- Y<sub>2</sub>PoTe (P4/mmm): RPA@r2SCAN energy of mixing from YPo and YTe in the Fm-3m structure 28.92 meV/atom